{"formula": "(112)-oriented Rh₂LaB₂C surface", "sg": "I4/mmm, No. 139", "case": "B-terminated, with LaRh₂C beneath", "xc": "r²SCAN", "tensile surface stress averaged over directions [N/m]": 1.7}
{"formula": "(100)-oriented SnScCuSeS₂ surface", "sg": "Cmcm, No. 63", "case": "SnScCuSeS2-terminated, with SnScCuSeS2 beneath", "xc": "r²SCAN", "tensile surface stress averaged over directions [N/m]": 0.4}
{"formula": "(010)-oriented C₁₀H₁₂Co₂N₂O₁₀ surface", "sg": "P2₁/c, No. 14", "case": "terminated by half a plane of H, with half a plane of CN, half a plane of CH, half a plane of CH, H, half a plane of CN, H, C, O, O, half a plane of H and C beneath", "xc": "r²SCAN+rVV10", "tensile surface stress averaged over directions [N/m]": 0.1}
{"formula": "(010)-oriented In₂PdCa surface", "sg": "Cmcm, No. 63", "case": "Ca-terminated, with 2 In beneath", "xc": "r²SCAN", "tensile surface stress averaged over directions [N/m]": 0.4}
{"formula": "La5Ti2O12", "sg": "C2/m", "case": "(001) surface, ending in half a plane of La over 2 O", "xc": "r²SCAN", "tensile surface stress averaged over directions [N/m]": 0.9}
{"formula": "(101̄)-oriented Ag₂SrSiSe₂S₂ surface", "sg": "C2, No. 5", "case": "Se-terminated, with S beneath", "xc": "r²SCAN", "tensile surface stress averaged over directions [N/m]": 1.1}
{"formula": "(101̄1)-oriented 2H-copper indium oxide surface", "sg": "P6₃/mmc, No. 194", "case": "terminated by half a plane of In, with O beneath", "xc": "r²SCAN", "tensile surface stress averaged over directions [N/m]": 0.4}
{"formula": "(001)-oriented Ge₂AsTe₄ surface", "sg": "C2/m, No. 12", "case": "Te-terminated, with Ge beneath", "xc": "r²SCAN+rVV10", "tensile surface stress averaged over directions [N/m]": 0.9}
{"formula": "(201)-oriented Cu₂MgY₂ surface", "sg": "P4/mbm, No. 127", "case": "Cu-terminated, with Y beneath", "xc": "r²SCAN", "tensile surface stress averaged over directions [N/m]": 0.5}
{"formula": "ErSi₂ (erbium disilicide)", "sg": "P6/mmm, No. 191", "case": "(101̄0) face, Si-terminated, with Er beneath", "xc": "r²SCAN", "tensile surface stress averaged over directions [N/m]": 0.2}
{"formula": "(100)-oriented Al₄Pt₄Ba₃ surface", "sg": "Cmcm, No. 63", "case": "Ba-terminated, with Pt beneath", "xc": "r²SCAN", "tensile surface stress averaged over directions [N/m]": -0.3}
{"formula": "(110)-oriented BiIn₂Sb surface", "sg": "I4̄2d, No. 122", "case": "BiIn2Sb-terminated, with BiIn2Sb beneath", "xc": "r²SCAN+rVV10", "tensile surface stress averaged over directions [N/m]": 0.5}
{"formula": "(110)-oriented MnTiSi₂ surface", "sg": "Pbam, No. 55", "case": "terminated by 2 Si, with 2 Ti beneath", "xc": "r²SCAN", "tensile surface stress averaged over directions [N/m]": 1.5}
{"formula": "(010)-oriented SnFeAg₂Se₄ surface", "sg": "Pmn2₁, No. 31", "case": "terminated by 2 Se, with 2 Ag beneath", "xc": "r²SCAN+rVV10", "tensile surface stress averaged over directions [N/m]": 0.3}
{"formula": "(100)-oriented GeAsTe₃ surface", "sg": "P2₁/m, No. 11", "case": "Te-terminated, with As beneath", "xc": "r²SCAN+rVV10", "tensile surface stress averaged over directions [N/m]": 0.2}
{"formula": "(100)-oriented Pd₇Se₂ surface", "sg": "P2₁/c, No. 14", "case": "Pd-terminated, with Pd and Se beneath", "xc": "r²SCAN", "tensile surface stress averaged over directions [N/m]": 1.0}